Computed values

Q: What does optB86b-vdW on r²SCAN geometries give for tungsten diffusion by exchange with a vacancy in ZrC (zirconium carbide) (Fm-3m, no. 225) (substitutional on the Zr site, paired with V_Zr) (remark: the same calculation in r2SCAN missed its lab check; a lower path may be missing)?
A: The activation energy of diffusion at a fixed vacancy concentration is 5.32 eV.

Q: What does vdW-DF2 give for NF3(ads) on clean Cu(100) (molecular adsorbate, areal density 0.99 nm⁻²) (remark: the same calculation in r2SCAN+rVV10 missed its lab check; at best metastable, as a reacted form is lower in r2SCAN+rVV10)?
A: The adsorption energy E_ads (negative = exothermic) is -0.16 eV.

Q: What does rev-vdW-DF2 give for the elementary step TaF5* → TaF4* + F* on the Si termination of TaSi2(10-12) at 13.8 nm⁻² H precoverage (cell cross-section 1.53 nm^2) (remark: this method missed its lab check on clean surfaces' barriers; the layer rearranges into a higher form than its reference, and a lower one may exist)?
A: The forward barrier E_a,fwd, referenced to the adsorbed reactant is 0.87 eV and the E_a,app (from the gas-phase reactant) is 0.29 eV.

Q: What does G0W0@ωB97X-D3(BJ)//ωB97X-D3(BJ) give for gaseous HfPhCl3 (name: trichloro(phenyl)hafnium) (remark: not checked against measurements)?
A: The binding energy of occupied level 13, counted from the highest, with levels of like energy grouped is 15.7 eV, the binding energy of occupied level 14, counted from the highest, with levels of like energy grouped is 17.4 eV, the binding energy of occupied level 15, counted from the highest, with levels of like energy grouped is 19.7 eV, the binding energy of occupied level 16, counted from the highest, with levels of like energy grouped is 23.7 eV, the binding energy of occupied level 17, counted from the highest, with levels of like energy grouped is 24.7 eV and the binding energy of occupied level 18, counted from the highest, with levels of like energy grouped is 26.5 eV.

Q: What does PBEsol on HSE06 geometries give for a Ga dangling bond (backed by three N) with added OH (charge 0; 0.2 Å into the amorphous Al2SiO5 from the interface at the Ga face (0001) of GaN; nearest its centre are O at 0.6 Å, H at 1.0 Å and Ga at 1.4 Å) in a stack of Al2SiO5 on GaN(0001) (remark: atoms' shifts narrowly missed their lab check; one small model of the interface)?
A: The initial-state Ga 2p binding energy shift due to the defect, for a single atom 1.4 Å from the defect centre is 0.35 eV, the initial-state N 1s binding energy shift due to the defect, for a single atom 2.2 Å from the defect centre is 0.08 eV, the initial-state Al 2p binding energy shift due to the defect, for a single atom 2.6 Å from the defect centre is 0.39 eV, the initial-state O 1s binding energy shift due to the defect, for a single atom 2.7 Å from the defect centre is 0.07 eV, the initial-state Ga 2p binding energy shift due to the defect, for a single atom 2.8 Å from the defect centre is 0.05 eV and the initial-state O 1s binding energy shift due to the defect, for a single atom 2.8 Å from the defect centre is -0.13 eV.

Q: What does HSE06+D3(BJ) give for the hydrogen interstitial (H_i) in the vicinity of the monolayer MoS2/a-SiO2 interface (site 0.4 Å deep in the MoS2 monolayer from interface 2, bound to 1 O (charge +1) or to 1 S (charge -1)) (remark: one site in one model; a metastable level; this method missed its lab check)?
A: The Fermi level at the +1/0 charge-state crossover, relative to the monolayer MoS2 VBM is 2.07 eV, the adiabatic (+1/0) trap level below the monolayer MoS2 conduction band is 0.05 eV, the thermodynamic charge-state transition energy (+1/0) measured from the valence band top of amorphous SiO2 is 4.84 eV, the E_CBM(a-SiO2) − ε(+1/0) is 2.63 eV, the Fermi level at the 0/-1 charge-state crossover, relative to the monolayer MoS2 VBM is 1.89 eV and the adiabatic (0/-1) trap level below the monolayer MoS2 conduction band is 0.23 eV.

Q: What does PBEsol ΔSCF on r²SCAN+rVV10 geometries give for a W atom (in Cl5W; bonded to 5 Cl, and to O of the surface) of reacted WCl6 (split into Cl5W (on O and Zr) and Cl (on Zr)) on clean monoclinic ZrO2(-111) surface (θ = 0.75 nm⁻²) (remark: not checked against measurements; other products may be lower; less sure, as electrons probably drifted into a level that the hole pulls down; less sure for a transition metal in a compound)?
A: The XPS chemical shift of W 4f7/2 vs. W bonded to 6 Cl in WCl6(g) is -1.89 eV.

Task: estimate the HSE06 on r²SCAN geometries result for an O atom (bonded to 1 In and 2 Ga at 1.88 to 2.26 Å) (the higher in coupling of 2 such) in a-InGaO (In:Ga = 1:1) (sample 5, generated by quenching, no defect introduced) (remark: such values missed their lab check; a learned potential made the glass).
Answer: C_Q(¹⁷O) 5.34 MHz

Task: estimate the r²SCAN on r²SCAN+rVV10 geometries result for an F atom (bonded to C, and to Ti of the surface) of intact adsorbed CHF3 on bare anatase TiO2(101) (coverage 0.86 per nm²).
Answer: net Bader charge of the fluorine atom in the ground state -0.68 e, Bader charge on core-ionised F, counting the hole's positive charge 0.04 e and Bader electron gain ΔN of the adsorbate in response to core ionization (overestimates the transferred charge) 0.07

Task: estimate the RPBE//rev-vdW-DF2 result for H* on Ru(0001) with 23.6 pre-adsorbed B* per nm² (cell cross-section 1.02 nm^2) (remark: the same calculation in rev-vdW-DF2 missed its lab check on clean surfaces; the layer has a lower arrangement that the search missed; the search may have missed a lower arrangement of the layer).
Answer: reaction energy of formation from gaseous H2 -0.48 eV and change in adsorption energy relative to the clean surface (positive = weaker binding) -0.01 eV

Q: What does ωB97M-V//ωB97X-D3(BJ) give for the gas-phase dissociation Rh(iPr-amd)(C2H4)⁺ → Rh(C2H4)⁺ + iPr-amd (iPr-amd: N,N'-diisopropylacetamidinato) (remark: not checked against measurements)?
A: The energy change on dissociation at 0 K is 3.79 eV.

Q: What does DD-r²SCAN give for Mg on Hf's site next to Ti on Hf's site in monoclinic HfO2 (P21/c) (net spin 0 μB at charge 0 and 1 μB at charge -1, in a metastable form at charge 0) (remark: may be a broken-symmetry spin state; one charge is never the lowest (negative U); such values missed their lab check)?
A: The E_em for electron capture at q = 0 (vertical, if radiative) is 4.27 eV.

Task: estimate the r²SCAN result for a pair made of nitrogen on the oxygen site and copper on the zinc site (N_O–Cu_Zn) in wurtzite zinc oxide (P6_3mc, no. 186) (defect charge 0, Cs point symmetry).
Answer: d(N–Cu) at the defect 1.839 Å and total spin magnetic moment 2 μ_B

Task: estimate the LAK with a full core hole on r²SCAN geometries result for an O atom (neighbours Ga at 1.88 Å (which has 5 O), Zn at 1.98 Å (6 O), Ga at 1.99 Å (5 O), Zn at 2.13 Å (5 O)) in a-GaZnO (Ga:Zn = 2:1) (pristine structure from quench run 3, 1 eV line broadening, absolute energy scale set by the measured peak of ZnO) (remark: such values missed their lab check; a learned potential made the glass).
Answer: oxygen K-edge XAS onset (0.25 Mb cross-section threshold) 532.35 eV, centroid energy of the O K-edge absorption spectrum between 528 and 548 eV 539.05 eV, O K-edge XAS peak position (1st of 3 peaks) 534.2 eV, hν at the 2nd of 3 O K-edge absorption maxima 541.7 eV and E_peak (O K-edge absorption, peak 3 of 3) 546.7 eV

Q: What does rev-vdW-DF2 give for the elementary step Si2H6* → SiH3SiH2* + H* on the Si termination of NbSi2(10-12) at 6.5 nm⁻² Br precoverage (cell cross-section 1.53 nm^2) (remark: this method missed its lab check on clean surfaces' barriers; the surface itself rearranges; an adsorbed state may be short-lived; the saddle has no imaginary mode on a rigid slab; DFT didn't follow the whole path)?
A: The forward barrier E_a,fwd, referenced to the adsorbed reactant is 0.57 eV.

Q: What does HSE06 give for As on Ge's site in rutile GeO2 (P42/mnm) (charge 0, spin 1/2, about D2h symmetry, nucleus: Ge with 6 O at 1.88 to 1.91 Å, 3.45 Å from the atom with the most spin, mean of 4 alike) (remark: this charge is never the stable one)?
A: The C_Q(⁷³Ge) is 16.8 MHz, the EFG asymmetry (V_xx − V_yy)/V_zz is 0.55, the atomic spin population (Voronoi partitioning) is 0.005 electrons, the s-orbital spin population in the atom's PAW sphere is 0.004 electrons, the N_p↑ − N_p↓ in the atom's PAW sphere is 0.001 electrons and the N_d↑ − N_d↓ in the atom's PAW sphere is 0.001 electrons.

Task: estimate the r²SCAN+rVV10 result for P42/nmc tetragonal HfO2 containing 6.25% barium and 12.5% niobium on the metal sites (zero stress, one Hf26Nb4Ba2O64 special quasirandom structure (SQS)) (remark: the tetragonal cell is distorted, and is tetragonal only on average).
Answer: cell volume per cation 34.72 Å³

Q: What does rev-vdW-DF2//r²SCAN+rVV10 give for the etch step (*O)3SiF + PF5(g) → (*O)2SiF2 + *OPF4 (PF5 breaking the Si-O back bond) on amorphous SiO2 with 4.1 OH per nm² (at the Si that starts bonded to F at 1.58, O at 1.60, O at 1.61 and O at 1.63 Å, whose 1.60 Å bond breaks, 1.45 nm² cell) (remark: not checked against measurements; one patch of a glass that a learned potential made; one site of one small amorphous model; the reference surface relaxed to a lower form; the surface is metastable, as it has a lower form)?
A: The adsorption energy ΔE_ads of the unreacted species (more negative = more strongly bound) is -0.37 eV, the energy change on forming the product from the separated reactants is 0.16 eV and the E(product) − E(separated reactants) at the best site found is -1.43 eV.

Q: What does harmonic transition-state theory on RPBE//rev-vdW-DF2 give for the reaction MoO2(CH3)I* + H* → MoO2I* + CH4* on Mo(111) (remark: a pose with a barely broken bond is lower)?
A: The base-10 logarithm of the per-site reverse rate constant in s⁻¹ at 300 °C and unit coverages is 2.9.

Task: estimate the r²SCAN molecular dynamics result for the O recoil in InGaZnO4 (IGZO) (layered, Ga/Zn ordered, cell edges b < a < c, bound to 1 Ga and 3 In, 182 atoms in the cell, 0 K, PKA direction some 3° off [-100] (28° from the nearest bond direction), aimed 1.1 Å wide of the In atom 2.0 Å ahead, one 22.6 eV recoil trajectory) (remark: may be off, as a trajectory didn't conserve energy well).
Answer: primary knock-on atom (PKA) kinetic energy E_k at a simulation time of 2.73 fs 21.28 eV, primary knock-on atom (PKA) kinetic energy E_k at a simulation time of 4.09 fs 19.07 eV, primary knock-on atom (PKA) kinetic energy E_k at a simulation time of 5.49 fs 15.44 eV, primary knock-on atom (PKA) kinetic energy E_k at a simulation time of 8.55 fs 9.83 eV, primary knock-on atom (PKA) kinetic energy E_k at a simulation time of 12.28 fs 12.35 eV and primary knock-on atom (PKA) kinetic energy E_k at a simulation time of 18.81 fs 9.06 eV

Task: estimate the PBEsol on r²SCAN geometries result for an extra iridium atom in porous organosilicate glass (SiCOH) with a 2:3 methyl-to-Si ratio (averaged over the lowest-energy site in each cell) (remark: not checked against measurements; the glass is a bond-switching model).
Answer: transition level ε(0/+) measured from the VBM 2.71 eV and acceptor ionization energy (-/0) 3.51 eV

Task: estimate the r²SCAN+rVV10 result for the etch step (*Ge)GeCl3 → *GeCl + GeCl2(g) (GeCl2 leaving; once the site has reacted with 2 HCl) on Si0.5Ge0.5(100)-(2×1), with one Cl on each dimer atom (at the Ge that starts bonded to Cl at 2.15, Cl at 2.15, Cl at 2.16 and Ge at 2.49 Å, whose 2.15 Å bond breaks, whose 2.49 Å bond breaks, 1.22 nm² cell) (remark: includes the strain of a crowded layer; one random arrangement of the alloy).
Answer: Ge-Cl distance at the transition state (a bond that the reaction forms) 2.47 Å, scissile Ge–Cl bond length in the transition structure 2.52 Å and TS bond distance of the Ge–Ge bond cleaved in the reaction 2.91 Å

Q: What does HSE06 give for N on O's site with added F near the interface of amorphous HfO2 on amorphous In2O3 (0.6 Å into the amorphous In2O3 from interface 1) (remark: one site in one model; includes a wider rearrangement of the stack; its depth differs with its charge; not checked against measurements)?
A: The energy required to remove the F atom to a free neutral atom at fixed defect charge +1 is 3.76 eV and the energy required to remove the F atom to a free neutral atom at fixed defect charge 0 is 3.71 eV.

Task: estimate the r²SCAN on HSE06 geometries result for nickel on the boron site (Ni_B) in cubic boron nitride (charge +1, spin 1, about Cs symmetry, nucleus: N with 3 B at 1.53 to 1.57 Å and 1 Ni at 1.77 Å, 1.77 Å from the atom with the most spin, mean of 2 alike).
Answer: ¹⁴N quadrupole coupling constant e²qQ/h 0.79 MHz and atomic spin population (Voronoi partitioning) 0.205 electrons

Q: What does B2GP-PLYP-D3(BJ)//ωB97X-D3(BJ) give for the gas-phase dissociative ionization e⁻ + Ru(CO)(tBu-dad) → Ru(CO) + tBu-dad⁺ + 2 e⁻ (tBu-dad: 1,4-di-tert-butyl-1,4-diazabutadiene) (remark: not checked against measurements; a ground state's spin is unsure)?
A: The thermodynamic threshold energy at 0 K is 11.58 eV.

Task: estimate the r²SCAN result for an O atom (bonded to 2 Ga and 1 Zn at 1.83 to 2.00 Å) in a-GaZnO (Ga:Zn = 1:1) (sample 5, generated by quenching, no defect introduced) (remark: such values missed their lab check; a learned potential made the glass).
Answer: C_Q(¹⁷O) 5.46 MHz and electric-field-gradient (EFG) asymmetry η 0.51

Q: What does RPBE//r²SCAN+rVV10 give for the etch step *Ga + *NH2 + HBr(g) → *Ga-Br + NH3(g) (HBr turning NH2 into NH3) on GaN(0001), with NH2 on three in four of the top Ga atoms and NH3 on the rest (1.05 nm² cell) (remark: not checked against measurements; the polar slab has an unscreened field)?
A: The reaction energy from the separated reactants to the separated products, at the best site found is -1.13 eV and the reaction energy from the separated reactants to the adsorbed products, before desorption is -0.34 eV.

Task: estimate the r²SCAN+rVV10 result for a shorted MFM stack of RuAl(110)/o-Hf0.5Zr0.5O2(001) (Pca21)/RuAl(110) (10 cation planes thick, ordered alloy, CsCl-type RuAl strained to fit the film, abrupt single-domain model, polarization counted from cubic fluorite, planes counted from the interface that the polarization points away from) (remark: not checked against measurements).
Answer: average Bader charge of the cations in cation plane 7 2.67 e, average Bader charge of the cations in cation plane 8 2.67 e, average Bader charge of the cations in cation plane 9 2.66 e and average Bader charge of the cations in cation plane 10 2.34 e

Task: estimate the r²SCAN result for substitutional Mn on the Si site at the coherent C54 TiSi2(001)/O-terminated α-quartz SiO2(0001) interface (one solute per 0.59 nm² of interface, 1:1 surface-cell match, rotation angle 0.1°, SiO2 under -2.9% and -3.4% in-plane strain, a shortest, c longest) (remark: not checked against measurements; an idealized interface, with no sites tried inside the SiO2).
Answer: segregation energy at the most stable site, relative to a substitutional site in bulk TiSi2 (negative = favorable segregation) -1.58 eV

Q: What does HSE06 ΔSCF on r²SCAN geometries give for a pair made of silicon on the hafnium site and lanthanum on the zirconium site (Si_Hf–La_Zr) in ordered Hf0.5Zr0.5O2 (Pc, no. 7) (polar orthorhombic phase, Hf and Zr in alternate (001) planes, charge -1, atom: Zr with 8 O at 2.01 to 2.38 Å, 3.5 Å from the defect) (remark: such values missed their lab check, which had only other elements)?
A: The Zr 3d core-level shift relative to the perfect crystal is 0.04 eV.

Q: What does ωB97M-V/SMD//B3LYP-D4 with no outer waters give for aqueous [RuO(SO4)(H2O)4] (octahedral, triplet, ligand bound by 1 sulfuryl O; ligand, in any protonation state: sulfate)?
A: The net atomic charge of ruthenium from intrinsic atomic orbitals is 1.45 e, the IAO fragment charge of the SO4 ligand is -1.49 e, the mean IAO charge of the aqua ligands is 0.16 e, the intrinsic atomic orbital (IAO) partial charge of the oxo ligand is -0.61 e, the IAO charge on the most positive H is 0.449 e and the integrated spin density on Ru is 1.18.

Q: What does HSE06 give for a pair made of a hydrogen interstitial defect and gallium on the aluminum site (H_i–Ga_Al) in α-alumina (R-3c, no. 167) (M_tot = 1 μ_B at q = -2, M_tot = 0 μ_B at q = -3, metastable state at q = -3) (remark: the pair isn't bound at some charges)?
A: The transition level ε(3-/2-) measured from the VBM is 8.04 eV and the transition level ε(3-/2-) measured down from the CBM is 0.08 eV.